Compound, Symmetry, Case, Functional, Remark, Result
amorphous HfO2 surface bearing 6.7 OH groups per nm², -, "reaction [C5H9O2]* + HfCp(NMe2)3 → NMe2* + [C5H9O2]Hf(C5H5)(NMe2)2* (HfCp(NMe2)3 = (cyclopentadienyl)tris(dimethylamido)hafnium) at a full inhibitor layer of pivalic acid (bound by tBuCOOH + OH* → C5H9O2* + H2O; 3.3 per nm²), 1.19 nm² supercell", rev-vdW-DF2//r²SCAN+rVV10, "not checked against measurements; from a constrained structure, not a true saddle; one patch of a glass that a learned potential made", ΔETS (vs. separated reactants) 2.50 eV; activation barrier from the adsorbed state 3.10 eV
bare W(110), -, "reaction H2 → H* + H*, 1.13 nm² cell", r²SCAN+rVV10, -, transition-state distance of the cleaved H-H bond 1.04 Å; lower bound on ν_imag of the transition state 624 cm^-1; ZPE(TS) − ZPE(separated reactants) 0.02 eV
gaseous SiCl3(NEt2), -, -, PBE0-D3(BJ), -, molecular dipole moment 2.83 D; HOMO level -7.08 eV; theoretical ΔE_HOMO-LUMO 6.76 eV; zero-point vibrational energy 382.6 kJ mol⁻¹; standard entropy S° at 298 K 466 J/(mol K); harmonic frequency of the mode with the highest IR intensity 581 cm^-1
amorphous InGaZnO4 of low density (5.53 g/cm³), -, "O atom (bonded to 3 In and 1 Ga at 1.90 to 2.32 Å), defect-free, quenched sample 1", r²SCAN with semicore states, such values missed their lab check; a learned potential made the glass, electric quadrupole coupling constant C_Q of the O-17 nucleus -2.88 MHz
adsorbate-free CoSi2(111) cut to expose an intact Si-Co-Si sandwich layer, -, "surface Si atom (bonded to 3 Co and 2 Si, and to O of the adsorbate; level with the adsorbate-free surface's top heavy atom) beside reacted acetic acid (split into C2H3O (on Co and Si) and OH (on Si)), surface coverage 0.91 nm⁻²", r²SCAN ΔSCF on r²SCAN+rVV10 geometries, "its lab check passed, but had no case like this; other products may be lower", "Si 2p3/2 BE (vs. EF, one-point calibration to experiment) 99.67 eV; ΔBE(Si 2p3/2) vs. the substrate peak 0.28 eV; Si 2p3/2 BE shift from the substrate line (initial-state part only) 0.14 eV; screening component of the substrate-referenced silicon 2p3/2 binding-energy shift 0.14 eV"
non-crystalline In–Ga–Zn oxide with [In]:[Ga]:[Zn] = 3:2:1, -, "102 O atoms, pristine, quenched model 2", r²SCAN with semicore states, such values missed their lab check; a learned potential made the glass, "mean abs(C_Q) of O-17 over all sites 3.79 MHz; mean abs(C_Q) of ¹⁷O (55 sites, O–metal CN = 3) 4.84 MHz; mean abs(C_Q) of ¹⁷O (46 sites, O–metal CN = 4) 2.61 MHz"
O vacancy near the interface in HfO2/SiO2/Si(001), -, "0.7 Å into the amorphous SiO2 from interface 1, the upper (001) face of Si against SiO2, total charge 0, reaction: Si-Si + HF → Si-F + H-Si", r²SCAN, one path at one site in one model; an end point may not be fully relaxed; the reactants have a lower arrangement; not checked against measurements, "ΔE‡ (forward) 1.08 eV; reaction energy, ΔE -1.72 eV"
NbAl3, I4/mmm, "H migration by the interstitial mechanism, no tunneling, in the slowest direction, along [001]", PBEsol + harmonic transition-state theory on rescaled r²SCAN geometries and vibrations, not checked against measurements, log₁₀[D(100 °C)/(m² s⁻¹)] -19.0; log₁₀[D(400 °C)/(m² s⁻¹)] -12.7; log₁₀[D(800 °C)/(m² s⁻¹)] -9.9; Arrhenius activation energy Ea of diffusion at 400 °C 1.03 eV; common logarithm of the diffusion frequency factor D₀ in m²/s at 400 °C -5.0
c-boron monophosphide, -, "Al in an interstitial position, 1×10²⁰ cm⁻³ of defects in the +3 charge state, neglecting phonon-carrier scattering", r²SCAN + T-matrix and Boltzmann transport, this method missed its lab check on dopants that give free carriers, decrease in the lattice contribution to the thermal conductivity at 300 K 49 %; additional thermal resistivity at 300 K 2.0 m K/kW
c-C5H6 adsorbate on the (111) facet of Ir, -, -, detailed balance with unit sticking on optB88-vdW//rev-vdW-DF2, the same calculation in rev-vdW-DF2 missed its lab check on binding energies, log10 of the desorption rate constant in s⁻¹ at 200 °C -5.7; log10 of the desorption rate constant in s⁻¹ at 300 °C -1.5; log10 of the desorption rate constant in s⁻¹ at 400 °C 1.4
O vacancy near the amorphous-Al2O3/bixbyite-In2O3(001) interface, -, "1.9 Å into the amorphous Al2O3 from interface 1, total charge +2, reaction: H in the O vacancy + H on a nearby anion → the vacancy + H2", HSE06 + transition-state theory with a kT/h prefactor, one path at one site in one model; not checked against measurements, log₁₀ of the forward reaction rate (s⁻¹) including zero-point energy at 125 °C -5.8; log₁₀ of the forward reaction rate (s⁻¹) including zero-point energy at 400 °C 2.1; common logarithm of the zero-point-corrected back-reaction rate in s⁻¹ at 125 °C 5.7; common logarithm of the zero-point-corrected back-reaction rate in s⁻¹ at 400 °C 8.9
cyclo[C(C(C)(CH3))CHCC(C)CHCH]* → cyclo[C(C(C)(CH2))CHCC(C)CHCH]* + H* on Ru(10-11), -, -, r²SCAN+rVV10//rev-vdW-DF2, not checked against measurements, energy of reaction with all species adsorbed separately -0.06 eV
Os on Ta(110) in pseudomorphic registry, -, -, r²SCAN+rVV10, this method missed its lab check on wetting, "formation energy per atom of monolayer 1 relative to the unstrained bulk metal (negative = wetting) 0.15 eV; ΔE per atom for adding monolayer 2 from unstrained bulk metal 1.01 eV; ΔE per atom for adding monolayer 3 from unstrained bulk metal 0.57 eV; change in surface energy on adding the first monolayer, relative to the bulk metal 0.32 J/m²; adsorption energy per atom of the first monolayer, free-atom reference (positive = exothermic) 8.41 eV; overlayer-to-subsurface energy difference per atom, E_sub − E_surf, for the first ML capped by one substrate layer -0.25 eV"
Si–Si bond scission in Si(OH)3-SiH3 (Si cluster model) by aqueous F⁻ in the presence of NH4⁺, -, "microsolvated by 3 additional H2O, c(preassociated etchant) = 1 mol/L, associative path", ωB97M-V/SMD//B3LYP-D4, this method missed its lab check, "ΔG(separated reactants → reactant complex) at 25 °C 14.3 kJ mol⁻¹; ΔG‡(TS1) vs. separated reactants (Si–F formation, 25 °C) 42.0 kJ mol⁻¹; free energy of intermediate 1 (adduct) at 25 °C with respect to the separated reactants 26.2 kJ mol⁻¹; G_rel of the second TS (Si–Si bond rupture, 25 °C, zero at the isolated reactants) 51.7 kJ mol⁻¹; free energy of intermediate 2, with the bond cleaved and a new group on the centre, relative to the isolated reactants at 25 °C 26.2 kJ mol⁻¹; free energy of the H-transfer transition state TS3 relative to the isolated reactants at 25 °C 27.3 kJ mol⁻¹"
clean (11-20) surface of AlN, -, "neutral C atom on N's site, 1.07 nm² supercell", RPBE//r²SCAN+rVV10, r2SCAN+rVV10 missed its lab check, segregation energy from the fifth atomic layer to the top atomic layer (negative if favourable) -0.85 eV; segregation energy from the fifth atomic layer to the second atomic layer (negative if favourable) -0.23 eV; segregation energy from the fifth atomic layer to the third atomic layer (negative if favourable) -0.04 eV; segregation energy from the fifth atomic layer to the fourth atomic layer (negative if favourable) -0.05 eV
the reaction BHOC(CH3)(CHC(CH3)(O))* → BOC(CH3)(CHC(CH3)(O))* + H* on Co(0001), -, -, rev-vdW-DF2, not checked against measurements, energy of reaction with all species adsorbed separately 0.05 eV
VC, Fm-3m, "H trapped at a vacancy of C, H next to 6 V", r²SCAN, "not checked against measurements; run without spin, though r2SCAN would give the crystal moments", "vacancy trapping energy of interstitial hydrogen neglecting zero-point energy (positive when trapping is favorable) 1.78 eV; Eb of interstitial H to the vacancy (with ZPE, Eb > 0 for attraction) 1.93 eV"
non-crystalline In–Ga–Zn oxide with [In]:[Ga]:[Zn] = 1:2:1, -, hydroxyl's H at interstitial H (charge -1; with two electrons trapped on metals), HSE06 on r²SCAN geometries, "such values missed their lab check, which had only other elements; a learned potential made the glass; some sites may ionize in a larger cell; most sites include a lasting rearrangement of the glass; most sites are probably less stable than at charge +1", site-averaged ²H NMR quadrupolar coupling magnitude C_Q (16 sites) 0.243 MHz; smallest absolute ²H quadrupole coupling constant C_Q among 16 sites 0.172 MHz; ²H C_Q magnitude (max. of 16 sites) 0.304 MHz; SD (1σ) of abs(C_Q) for ²H over 16 sites 0.052 MHz; site-averaged ²H NMR quadrupolar coupling magnitude C_Q (3 sites whose oxygen is bonded to 1 gallium and 1 zinc neighbours) 0.251 MHz; site-averaged ²H NMR quadrupolar coupling magnitude C_Q (5 sites whose oxygen is bonded to 1 indium and 1 gallium neighbours) 0.220 MHz
"free-standing ZrO2 slab (parent phase: monoclinic P21/c, orientation: (100), cation layers: 8)", -, clean surface, HSE06 on r²SCAN+rVV10 geometries, this method missed its lab check; the k-mesh can miss a band edge, mean bulk-based ionization potential (IP) of the top and bottom surfaces 8.50 eV
RhAl, Pm-3m, interstitial H, RPBE + defect scattering theory, not checked against measurements, dilute-limit defect resistivity per at.% 6.34 μΩ cm per at.%
the gas-phase dissociative electron attachment e⁻ + Al(allyl)Me2 → Al(allyl)Me + CH3⁻, -, -, PBE0-D3(BJ)//ωB97X-D3(BJ), not checked against measurements, "Eth (thermochemical, 0 K) 3.28 eV"
"wurtzite AlN with Mg on 12.5% of the cation sites and Zr on 12.5% of the cation sites, with the dopants filling whole columns along c", -, "stress-free, Al36Mg6Zr6N48 cell", LDA, the same calculation in r2SCAN+rVV10 missed its lab check, thickness coupling coefficient kt² 13.1 %
amorphous SiO2 bearing 4.1 OH groups per square nanometer, -, "C atom (in a molecule with no bond to the surface; bonded to 2 H and 2 C) of intact adsorbed Si(nPr)Cl3, surface coverage 0.69 nm⁻²", r²SCAN ΔSCF on r²SCAN+rVV10 geometries, "its lab check passed, but had no case like this; one small patch, and a learned potential made the glass; the surface is metastable, as it has a lower form", "C 1s core ionization energy (relative to the vacuum level of the surface with no adsorbate, calibrated using one experimental peak) 290.18 eV"
clean Mo(110), -, "one impact of a neutral 5 eV H atom, incident at 90° to the surface plane, undeflected path 0.87 and 0.84 Å from Mo atoms at the top and 2.1 Å below it, respectively, target temperature 0 K, depth increasing inward from the highest host atom", r²SCAN molecular dynamics, "the total energy wasn't well conserved; one trajectory, not a mean; leaves out the loss to the electrons, which may be larger", kinetic energy of the substrate at t = 9.5 fs 0.09 eV; kinetic energy of the substrate at t = 11.5 fs 0.13 eV; kinetic energy of the substrate at t = 17.2 fs 0.27 eV; kinetic energy of the substrate at t = 22.3 fs 0.26 eV; kinetic energy of the substrate at t = 28 fs 0.24 eV; kinetic energy of the substrate at t = 34.1 fs 0.21 eV
amorphous In-Ga-Zn oxide (In:Ga:Zn = 10:1:1), -, "In atom (bonded to 6 O; 3.41 Å from the defect) at an O vacancy holding one H (charge +1; as H on metal; the missing O was bonded to 3 In; nearest metals In at 2.0 Å, In at 2.3 Å, In at 2.4 Å, In at 3.1 Å and In at 3.6 Å)", r²SCAN, "such values missed their lab check, which had only other elements; a learned potential made the glass", QCC C_Q for In-115 -222 MHz; asymmetry ηQ of the quadrupole coupling tensor 0.59
gas-phase reaction Ru(C2H5)Cp(CO)2 + Si(OH)(NH2)3 → Ru(OSi(NH2)3)Cp(CO)2 + C2H6, -, second reactant: a molecular model of a silanol on nitride; surface modeled: silicon nitride, ωB97M-V//ωB97X-D3(BJ), -, "transmission coefficient κ (Eckart tunneling, highest TS, 100 °C) 2.5; transmission coefficient κ (Eckart tunneling, highest TS, 200 °C) 1.7; transmission coefficient κ (Eckart tunneling, highest TS, 300 °C) 1.4; transmission coefficient κ (Eckart tunneling, highest TS, 400 °C) 1.3"
"Si0.5Ge0.5(100)-p(2×2) (clean, asymmetric-dimer model)", -, "C atom (in C4H12NSi; bonded to 3 H and Si; one of 2 alike) of reacted SiMe2(NMe2)2 (split into C4H12NSi (on Ge and Si) and C2H6N (on Si)), surface coverage 0.82 nm⁻²", PBEsol ΔSCF on r²SCAN+rVV10 geometries, not checked against measurements; one random arrangement of the alloy; other products may be lower, C 1s XPS chemical shift vs. C bonded to 3 H and one Si in gas-phase BDMADMS 0.05 eV
metallic rhodium (Rh), "Fm-3m, cubic", "free-standing (110) nanofilm (thickness 1.21 nm), thickness: 9 atomic layers, top-side adsorbate: ordered Cl at 9.8 atoms/nm², temperature: 300 K, transport direction: [1-10]", RPBE on rescaled r²SCAN geometries, not checked against measurements; functionals differ widely on its moments; the adsorbed atoms are so close that they probably repel and overlap, width-normalised Sharvin conductance GSh/W 25.0 G₀/nm; ballistic conductance per unit cross-sectional area 1.58 ×10¹⁵ S/m²; conductance per unit cross section relative to bulk in the ballistic limit 0.699; conductivity relative to bulk at the same constant relaxation time 0.517; ballistic conductance normalised by that of the bare film for the same transport direction 0.942
reaction Ni(acac)2* → Ni(CH3C(O)CC(CH3)O)(acac)* + H* on Al/Ni-terminated NiAl(110) precovered with 1.8 acac per nm², -, "1.64 nm² cell, acac: acetylacetonate", harmonic transition-state theory on RPBE//rev-vdW-DF2, "may be too fast, as any rise to the separated fragments isn't counted; the reactant is unbound in this method, so this means little", log10 k_fwd (s⁻¹) at 200 °C -6.0; log10 k_fwd (s⁻¹) at 300 °C -2.6; log10 k_fwd (s⁻¹) at 400 °C -0.2
an isolated pair of neutral V and Zr atoms, -, "lowest electronic state found, spin-unrestricted", scalar-relativistic r²SCAN, -, spin-squared expectation value ⟨S²⟩ at 0.25 Å 0.76; spin-squared expectation value ⟨S²⟩ at 0.3 Å 3.76; spin-squared expectation value ⟨S²⟩ at 0.35 Å 8.75; spin-squared expectation value ⟨S²⟩ at 0.4 Å 8.75; spin-squared expectation value ⟨S²⟩ at 0.45 Å 0.76; spin-squared expectation value ⟨S²⟩ at 0.5 Å 0.76
Ga-Zn-O in the amorphous phase (Ga:Zn at. ratio 2:1), -, "O atom (bonded to 2 Ga and 1 Zn; 3.50 Å from the defect) at an O vacancy holding one H (charge +1; as H on metal; the missing O was bonded to 2 Ga and 1 Zn; nearest metals Ga at 1.8 Å, Zn at 2.0 Å, Ga at 2.5 Å, Zn at 3.1 Å and Ga at 3.3 Å)", HSE06 on r²SCAN geometries, such values missed their lab check; a learned potential made the glass, electric quadrupole coupling constant C_Q of the O-17 nucleus 4.76 MHz
single gas-phase pair of neutral H and Sc atoms, -, "lowest state identified, atoms colliding head-on, vs. initial relative kinetic energy", scalar-relativistic PBE0, not checked against measurements, r_min at 1 eV 1.181 Å; r_min at 3 eV 1.076 Å; r_min at 10 eV 0.874 Å; r_min at 30 eV 0.653 Å; r_min at 100 eV 0.4403 Å; r_min at 300 eV 0.2757 Å